Within PET-MAD, anharmonic (SCPH), static frequency at 300 K (on a structure that the potential relaxed and DFT didn't), cubic perovskite CsGeI3 (temperature: 300) is found to have a static ω(Γ) of the lowest optical branch at T = 300 K (SCPH, MLIP) of -23 cm^-1.

Within PET-OMAD, anharmonic (SCPH), static frequency at 300 K (on a structure that the potential relaxed and DFT didn't), LiAgBr2 (space group P-4m2) (temperature: 300) is found to have a static ω(Γ) of the lowest optical branch at T = 300 K (SCPH, MLIP) of 36 cm^-1.

AgPrCl4 (space group P3) (temperature: 300) was studied in PET-OMat, anharmonic (SCPH), static frequency at 300 K, on a structure that the potential relaxed and DFT didn't, where its static ω(Γ) of the lowest optical branch at T = 300 K (SCPH, MLIP) equals -17 cm^-1.

CsCu3S2 (space group P-3m1) (temperature: 300) was studied in PET-MAD, anharmonic (SCPH), static frequency at 300 K, on a structure that the potential relaxed and DFT didn't, where its static ω(Γ) of the lowest optical branch at T = 300 K (SCPH, MLIP) equals 55 cm^-1.